Calculated properties

| Crystal | Space group | Method | Remark | Formation energy [eV per atom] | expt. |
|---|---|---|---|---|---|
| NbNi5 | P-62m, No. 189 | PET-OMat-S (machine-learned potential) | - | -0.17 | - |
| Ba2As | Fm-3m, No. 225 | PBEsol | - | -0.91 | - |
| lithium silicofluoride (Li2SiF6) | P-31m, No. 162 | r2SCAN+rVV10 | - | -3.40 | Li2SiF6 (P321): formation enthalpy = -688.9 kcal/mol, or -3.319 eV/atom (298 K) |
| W5Mo3 | P-4m2, No. 115 | PBEsol | - | 0.10 | - |
| Li3AlGa2O6 | C2/m, No. 12 | PBEsol+D3(BJ) | doubtful: it includes the strain energy of another functional's geometry | -2.50 | - |
| InBiS2 | R3m, No. 160 | PBEsol | - | -0.34 | - |
| tungstia (WO3) | Pbcm, No. 57 | PBEsol | - | -2.21 | WO3 (yellow, P21/c): formation enthalpy = -840 kJ/mol (298 K) |
| TlIn3H4Te4 | P1, No. 1 | PBEsol | doubtful: it includes the strain energy of another functional's geometry | -0.12 | - |